PBEsol gives Sn<sub>3</sub>N<sub>4</sub> (#220) a ΔE relative to P63/m of 7.36 meV per atom.
rSCAN gives a nanosheet of WNbTe₄ (+2% biaxial strain in its plane) an average DOS within approximately ±0.2 eV of the Fermi level of 0.490 states/eV per atom.
PET-OMAD-S+D3(BJ) (machine-learned potential) predicts that BaPbTi<sub>2</sub>O<sub>6</sub> (#38) ((001) in-plane biaxial strain of +0.75%) has an energy relative to the unstrained structure of 1.463 meV per atom and an average in-plane normal stress (+ tensile, − compressive) of 2.525 GPa.
PBEsol predicts that TaNbRu<sub>5</sub>Pt (#25) (-3% (001) biaxial strain, out-of-plane dimension fixed) has a calculated VBM–CBM gap of 0.00 eV.
PBE predicts that Hf<sub>2</sub>Zr<sub>5</sub>N<sub>7</sub> (#166) ((0001) in-plane biaxial strain of -0.75%) has a lattice parameter a of 3.214 angstrom, a c-axis lattice parameter of 55.86 angstrom, a D<sub>calc</sub> of 9.082 g/cm³, a mean distance to the closest neighbouring atom of 2.273 angstrom, a minimum distance from Zr to its nearest neighbors of 2.285 angstrom and a maximum first-shell Zr–neighbour separation r<sub>max</sub> of 2.315 angstrom.
PET-MAD-S 1.6+D3(BJ) (machine-learned potential) predicts that ordered SnS<sub>1.4</sub>Se<sub>0.6</sub> (#156) (P3m1-ordered, unlike-pair fraction 10%) has a cell volume per atom of 23.8 Å3/atom.
HSE06@PBE predicts that sanmartinite (ZnWO<sub>4</sub>) (+1.5% strain along the [100] axis, no transverse cell relaxation) has a calculated VBM–CBM gap of 4.73 eV.
PBE predicts that BaMn<sub>6</sub>Ni<sub>2</sub>Al<sub>3</sub> (#191) has a lattice parameter a of 7.809 angstrom and a c-axis lattice parameter of 3.895 angstrom.
LDA predicts that LaGaO<sub>3</sub> (#74) (remark: doubtful: it includes the strain energy of another functional's geometry) has a ΔE relative to R-3c of -0.62 meV per atom.
PBEsol gives K<sub>2</sub>AgFeF<sub>6</sub> (#225) (lattice fixed to that of K<sub>2</sub>AgTlF<sub>6</sub>) a mean distance to the closest neighbouring atom of 2.272 angstrom and an average Fe-site bond length (6 nearest neighbors) of 1.981 angstrom.
MACE-MPA-0 (machine-learned potential) predicts that a nanosheet of WSSe (+1.5% in-plane biaxial strain) has an energy relative to the unstrained structure of 5.829 meV per atom and a mean in-plane 2D stress (positive = tensile) of 1.982 N/m.
PBE gives Si6GeC5 (P31m) an orientationally averaged effective hole mass (harmonic average) of 0.531 m_0.
HSE06 gives ordered Ba<sub>0.5</sub>Ca<sub>0.5</sub>TiO<sub>3</sub> (#99) a calculated VBM–CBM gap of 3.54 eV.
HSE06 predicts that TiSiO<sub>4</sub> (#3) (-3.6% strain applied along the [010] axis) has a calculated VBM–CBM gap of 5.38 eV.
PBEsol gives ordered Zr<sub>0.25</sub>Ti<sub>0.75</sub>O<sub>2</sub> (#6) (+2% strain applied along the [100] axis) a cell volume per atom of 17.6 Å3/atom.
PBE gives ordered Sn<sub>0.25</sub>Ge<sub>0.5</sub>Si<sub>0.25</sub>O<sub>2</sub> (#3) a θ<sub>D</sub> from elastic constants of 671.4 K.
PBE predicts that 10H-ZnS (+1.5% strain applied along the [0001] axis) has an energy relative to the unstrained structure of 1.594 meV per atom and a σ<sub>uniaxial</sub> (tensile > 0) of 1.700 GPa.
PET-MAD-S 1.6 (machine-learned potential) gives InGaSe<sub>3</sub> (#8) (remark: doubtful: it relaxed to a cell whose proportions differ from the given one's by over 8%; without LO-TO splitting) a highest optical phonon frequency at Γ of 262 cm-1.
PBEsol predicts that CaPbTi<sub>2</sub>O<sub>6</sub> (#123) (4 GPa) has a cell volume per atom of 11.5 Å3/atom.
PW91 gives MgNiO<sub>2</sub> (#166) (+2.4% (0001) biaxial strain, out-of-plane dimension fixed) an electron effective mass m* of 1.84 m_0.
WC predicts that BiSbSe<sub>3</sub> (#9) ((100) in-plane biaxial strain of +1%) has a cell volume per atom of 26.9 Å3/atom.
PET-MAD-S 1.6 (machine-learned potential) gives ordered Sn<sub>0.5</sub>Ge<sub>0.25</sub>Si<sub>0.25</sub>O<sub>2</sub> (#10) ((001) in-plane biaxial strain of +0.75%) an energy relative to the unstrained structure of 1.307 meV per atom and an average in-plane normal stress (+ tensile, − compressive) of 2.716 GPa.
PET-OMat-S (machine-learned potential) gives LaCoAl<sub>2</sub> (#65) ((001) in-plane biaxial strain of +2%) a cell volume per atom of 20.5 Å3/atom.
vdW-DF-cx gives WReO<sub>6</sub> (#123) a cell volume per atom of 13.5 Å3/atom.
PBEsol predicts that V<sub>2</sub>FeAu (#123) has a magnetic moment per atom of 0.17 Bohr magnetons per atom.
LDA predicts that Ga<sub>2</sub>NP (#115) has a cell volume per atom of 15.0 Å3/atom.
HSE03 predicts that ordered Ga<sub>0.2</sub>In<sub>0.8</sub>P<sub>0.8</sub>As<sub>0.2</sub> (#160) has a calculated minimum direct band gap of 0.717 eV.
PBE predicts that C15 NaPt2 (Fd-3m) has a formation energy from the elements of -0.36 eV/atom.
PBEsol predicts that Fe13Si3 (Pm-3m) has an average DOS within approximately ±0.4 eV of the Fermi level of 0.879 states/eV per atom, a spin polarisation of the electronic states near the Fermi level of 12.38 % and a largest local spin magnetic moment μ<sub>spin</sub> of 2.403 Bohr magnetons.
WC predicts that SbGaAs<sub>2</sub> (#115) has an average DOS within approximately ±0.2 eV of the Fermi level of 0.480 states/eV per atom and a mean Fermi velocity ⟨v<sub>F</sub>⟩ of 5.397 10⁵ m/s.
r2SCAN+D3(BJ) gives W3VS4Te4 (Pm) a cell volume per atom of 22.0 Å3/atom.
optB88-vdW predicts that ordered PtS<sub>0.75</sub>Se<sub>1.25</sub> (#156) (remark: without LO-TO splitting) has a highest optical phonon frequency at Γ of 319 cm-1.